| compound | symmetry | case | theory | result |
|---|---|---|---|---|
| Pd3Si4 | R-3m, No. 166 | - | DFT (r2SCAN) | density of states within about 0.2 eV of the Fermi level 0.311 states/eV per atom |
| Pd4FeNi4 | I4/mmm | - | DFT (r2SCAN) | density of states within about 0.2 eV of the Fermi level 0.685 states/eV per atom; spin polarisation near the Fermi level -63.25 %; largest spin moment on one atom 3.352 μB |
| YAu5Al2 | I4/mmm, No. 139 | - | hybrid DFT (HSE06) | density of states within about 0.2 eV of the Fermi level 0.326 states/eV per atom |
| SrPd5Ge2 | Immm | +2.4% biaxial strain in the (001) plane | DFT (r2SCAN) | density of states within about 0.2 eV of the Fermi level 0.418 states/eV per atom; energy relative to the unstrained cell 10.90 meV/atom; mean in-plane stress, positive in tension 4.005 GPa |
| Hf2ZrSe3Te3 | P3m1, No. 156 | - | hybrid DFT (HSE06) | density of states within about 0.2 eV of the Fermi level 0.111 states/eV per atom |
| NiAg2CuSn2 | Immm | - | DFT (PBEsol) | density of states within about 0.2 eV of the Fermi level 0.446 states/eV per atom |
| TaPt3 | I4/mmm, No. 139 | - | vdW-DF-cx | density of states within about 0.2 eV of the Fermi level 0.343 states/eV per atom |
| Pd2B | Pnnm, No. 58 | (001)-plane biaxial strain: +1.5% | DFT (r2SCAN) | density of states within about 0.2 eV of the Fermi level 0.266 states/eV per atom; energy relative to the unstrained cell 4.425 meV/atom; mean in-plane stress, positive in tension 3.730 GPa |
| Sr2LiAuIn4 | Amm2, No. 38 | - | DFT (LDA) | density of states within about 0.2 eV of the Fermi level 0.457 states/eV per atom |
| TiAl3-type Pd3In | I4/mmm, No. 139 | (001)-plane biaxial strain: -1% | DFT (LDA) | density of states within about 0.2 eV of the Fermi level 0.495 states/eV per atom; mean Fermi velocity 5.444 10⁵ m/s |
| ZrW2TaC4 | C2/m, No. 12 | - | DFT (r2SCAN) | density of states within about 0.2 eV of the Fermi level 0.251 states/eV per atom |
| WO2 | Fm-3m, No. 225 | - | DFT (r2SCAN) | density of states within about 0.2 eV of the Fermi level 1.559 states/eV per atom; mean Fermi velocity 1.973 10⁵ m/s; energy relative to the rutile structure 487.1 meV/atom |